First-principles data

At the HSE06 level, rhombohedral SnSi6C7 (space group R3, #146) shows a theoretical maximum gap around the Fermi energy of 2.355 eV and a theoretical HOMO-LUMO gap of 2.355 eV.

At the PBEsol level, monoclinic MnZnF4 (space group P2_1/c, #14) (remark: not the ground state) shows a m_e* of 0.47 mₑ.

According to HISS, tetragonal Ga2GeBi (space group I-42d, #122) has a density of states within about 0.2 eV of the Fermi energy of 0.439 states/eV per atom.

According to PBEsol, a neutral lead monovacancy (site 3 of 3) in orthorhombic Pb4SeTe3 (space group Pmmm, #47) (32-atom cell) (remark: doubtful: the moment doesn't fit the electron count, so bands are partly filled on this k-mesh) has a total magnetization of the cell of 0.894 μ_B and a largest local spin magnetic moment μ_spin of 0.114 μ_B.

At the HSE06 level, orthorhombic Co6Fe3Al2In (space group Immm, #71) shows an enthalpy of formation of -0.3 eV/atom.

According to r²SCAN+rVV10, tungsten on the gallium site in cubic GaN (1 in 16) (remark: doubtful: the moment doesn't fit the electron count, so bands are partly filled on this k-mesh) has a total magnetization of the cell of 2.312 μ_B and a largest local spin magnetic moment μ_spin of 1.049 μ_B.

At the WC level, the (110) surface of TiVO4 (space group Pmma) (5.3 Å film) shows a magnetization M of 0.1 Bohr magnetons per atom.

According to BEEF-vdW, tetragonal CoGa5 (space group I4/mcm, #140) has a density of states within about 0.4 eV of the Fermi energy of 0.411 states/eV per atom.

At the HSE06 level, monoclinic Ca2YAgSe4 (space group P2/m, #10) shows a theoretical energy gap of 1.7 eV.

At the PBEsol level, orthorhombic Sc4SbP2S (space group Cmmm, #65) shows an enthalpy of formation of -1.5 eV/atom.

At the r²SCAN+rVV10 level, the monoclinic Fe2PtNi4 (010) surface (space group Cm, #8) (6.4 Å film) shows a magnetization M of 1.4 Bohr magnetons per atom.

According to r2SCAN, the trigonal La3In2Ge (10-10) surface (space group P-3m1, #164) (9.3 Å film) has a γ_surf of 0.9 J m-2.

According to r2SCAN, the (100) surface of CoVS3 (space group P21/m) (11.6 Å film) has a theoretical energy gap of 0.0 eV.

At the r2SCAN level, monoclinic Ga2AsSb (space group P2_1, #4) shows an enthalpy of formation of 0.0 eV/atom.

According to PBEsol, orthorhombic InFeGa (space group Cmcm, #63) has a density of 7.975 g/cc, a mean nearest-neighbor separation of 2.447 Å and an avg. distance from Fe to its 14 NNs of 2.867 Å.

At the PBEsol level, a neutral Al vacancy (next to 10 Al and 2 Mn) in MnAl5 (space group P-62m) (36-atom cell) (remark: doubtful: the moment doesn't fit the electron count, so bands are partly filled on this k-mesh) shows a total magnetization of the cell of 2.716 μ_B and a largest local spin magnetic moment μ_spin of 0.844 μ_B.